DFT results

Mo5Cr11 (No. 6), (100) slab; r²SCAN+rVV10; surface energy 3.02 J/m²
TaMo4 (No. 87), (301) slab; r²SCAN; surface energy 3.34 J/m²